r²SCAN gives CoNi₃P₂ in Ibam an ε′(633 nm) of 1.3 and an ε2 at 633 nm of 16. r²SCAN predicts that LiIr3 in Imm2 has a shear modulus G of 124 GPa, a Young's modulus E of 323 GPa, a lateral contraction ratio ν of 0.30, a crystal density of 17.8 g/cm3, a modulus of hydrostatic compression of 266 GPa and an AU of 0.44. r²SCAN predicts that NbPt₃ in P2₁/m has a calculated band gap with SOC of 0.00 eV. r²SCAN+rVV10 shifted to the HSE06 gap predicts that C₂₄H₃₈Si₂ in P-1 has a refractive index n (λ → ∞) of 1.76, a high-frequency dielectric constant of 3.11, a real part of the complex refractive index at 589 nm of 1.83, a Δn (long-wavelength limit) of 0.305, a Δn at 589 nm of 0.409 and an Abbe number of 14. r²SCAN predicts that Sr₂LaCu₄O₈ in Cmmm has a plasma energy of 2.22 eV, an RMS Fermi velocity of 4.05 ×10⁵ m/s, a bulk resistivity × electron mean free path of 43.4 ×10⁻¹⁶ Ω m², a lowest free-carrier plasma energy of 0.60 eV, a highest plasma frequency ωp in any direction of 3.72 eV and a product of bulk resistivity and mean free path (ρ0λ) along the optimal axis of 15.9 ×10⁻¹⁶ Ω m². r²SCAN+rVV10 predicts that GeOSe in C2 has a mean Bader effective charge QB of Ge of 1.78 e, a mean Bader effective charge QB of O of -1.25 e and a mean Bader effective charge QB of Se of -0.53 e. r²SCAN+rVV10 predicts that TlNiSbS₃ in P2₁/m has a ΔEf of -0.3 eV atom⁻¹. HSE06 gives Na2PaPuS4 in P2/m a calculated band gap in one spin channel of 3.84 eV. r²SCAN+rVV10 gives C₄H₁₀ClN in Pnma an absolute value of eQV_zz/h at the chlorine nucleus of 6.09 MHz and a highest pure quadrupole resonance frequency of chlorine of 3.06 MHz. r²SCAN+rVV10 predicts that PtSbTe in Pmn21 has an unscreened Drude plasma energy of 4.46 eV, a lowest of the three principal unscreened plasma energies of 4.24 eV, a lowest bulk plasmon energy of 17.05 eV, an opaque-surface solar absorptance α_sol of 48 %, a visible light transmission (VLT) through a 10 nm film of 23 % and a width of the hyperbolic region of 0.00 eV. r²SCAN gives TiNb4Zn in P4/mmm a colour parameter L* of 80, an a* of 3, a b* coordinate in CIELAB colour space of 2 and a C* of 3. r²SCAN gives Ni₃ZnGa₃ in R-3m an ε′(633 nm) of -3.2 and an ε2 at 633 nm of 8.7. r²SCAN+rVV10 gives ordered Hf₀.₇₅Zr₀.₂₅Bi in Pmmn a number of electrons in occupied 5d states per Hf atom of 3.0, an occupied Hf 5d band center relative to the Fermi level of -1.66 eV, a number of electrons in occupied 4d states per Zr atom of 3.1, an occupied Zr 4d band center relative to the Fermi level of -1.57 eV, a number of electrons in occupied 6s states per Bi atom of 1.7 and an occupied Bi 6s band center relative to the Fermi level of -10.82 eV. r²SCAN gives WCr2Rh9 in R3m an elastic constant C11 of 462 GPa, an elastic constant C12 of 158 GPa, an elastic constant C13 of 145 GPa, an elastic constant C33 of 491 GPa, an elastic constant C44 of 112 GPa and an elastic constant C14 of -10.8 GPa. r²SCAN+rVV10 gives Bi2O2IBr in P4mm a hole eff. mass (ab plane) of 0.54 m0. r²SCAN predicts that SrAu₂Al in Pnma has a total DOS at the Fermi energy calculated with SOC of 0.38 per eV per atom.